Computed values

crystal  space group  theory  remark  energy of mixing from BaSiF6 and BaSiCl6 in the Fm-3m structure [meV/atom]
tetragonal BaSiCl5F  I4mm  DFT-PBEsol  doubtful: the cell and its end members may not have kept one structure  -5.012